Computed values

Crystal  Case  Theory  Remark  Result
CHF3 on Si(100)-(2×1) where every dimer carries one OH on one atom and one H on the other, the OH always on the same side of the row  molecular adsorption, coverage 0.85 nm⁻²  r2SCAN+rVV10  -  E_def,surf 0.05 eV; molecular deformation energy on adsorption 0.01 eV; ΔE_int of the deformed adsorbate and slab -0.39 eV; Ec^nl contribution to E_ads -0.17 eV; zero-point energy change upon adsorption (ΔZPE) 0.02 eV; highest harmonic vibrational frequency of the adsorbate 3165 cm-1
Si2Cl6 adsorbed on α-cristobalite SiO2(101) with 4.9 single silanols per nm²  coverage 0.61 per nm², intact  r2SCAN+rVV10  -  E_def,surf 0.02 eV; molecular deformation energy on adsorption 0.10 eV; ΔE_int of the deformed adsorbate and slab -0.72 eV; Ec^nl contribution to E_ads -0.42 eV
acetone adsorbed on fluorinated α-Al2O3(0001), with 15.3 bridging F per nm²  molecular adsorption, coverage 0.73 nm⁻²  r2SCAN+rVV10  -  E_def,surf 0.02 eV; molecular deformation energy on adsorption 0.00 eV; ΔE_int of the deformed adsorbate and slab -0.36 eV; Ec^nl contribution to E_ads -0.22 eV
Y(MeCp)3 adsorbed on bare Cu(111)  molecular adsorption, coverage 0.67 nm⁻²  r2SCAN+rVV10  -  E_def,surf 0.05 eV; molecular deformation energy on adsorption 0.14 eV; ΔE_int of the deformed adsorbate and slab -1.50 eV; Ec^nl contribution to E_ads -0.82 eV
AlMeCl2 adsorbed on hydroxylated monoclinic HfO2(-111), with 2.3 terminal OH and 2.3 bridging OH per nm²  molecular adsorption, coverage 0.76 nm⁻²  r2SCAN+rVV10  a bond of the surface opens  E_def,surf 2.22 eV; molecular deformation energy on adsorption 2.46 eV; ΔE_int of the deformed adsorbate and slab -7.90 eV; Ec^nl contribution to E_ads -0.45 eV
GeH4 adsorbate on OH/NH-terminated β-Si3N4(0001) (6.0 OH nm⁻², 6.0 NH nm⁻²)  molecular adsorption, coverage 0.67 nm⁻²  r2SCAN+rVV10  the surface is metastable, as it has a lower form  E_def,surf 0.01 eV; molecular deformation energy on adsorption 0.01 eV; ΔE_int of the deformed adsorbate and slab -0.29 eV; Ec^nl contribution to E_ads -0.18 eV; zero-point energy change upon adsorption (ΔZPE) 0.05 eV; highest harmonic vibrational frequency of the adsorbate 2180 cm-1